Si [Fd-3m], interstitial N at the perfect 60° dislocation, Burgers vector 1/2⟨110⟩, line along ⟨110⟩, glide plane (111), core structure: glide set, with a 5/7 ring and its core atoms paired along the line, one defect per 15.4 Å of line
functional: DFT-r2SCAN
remark: this method missed its lab check; the clean dislocation would itself be charged
binding energy to the dislocation (positive if they attract, charge 0): 1.94 eV